Simulation summary

Formula  Symmetry  Functional  Remark  Result
monoclinic CaCdV2O7  C2, No. 5  LDA+U  doubtful  reciprocal of the direction-averaged inverse hole effective mass 3.283 m0
monoclinic Al8Sb3P5  C2, No. 5  r2SCAN  -  reciprocal of the direction-averaged inverse hole effective mass 0.361 m0; energy relative to the composition-weighted average of AlP and AlSb in their P42/mnm forms 75.23 meV/atom
tetragonal SbVO4  I4_1/a, No. 88  TM  -  reciprocal of the direction-averaged inverse hole effective mass 0.811 m0
trigonal ScAl5N6  P31m, No. 157  r2SCAN  doubtful  reciprocal of the direction-averaged inverse hole effective mass 1.216 m0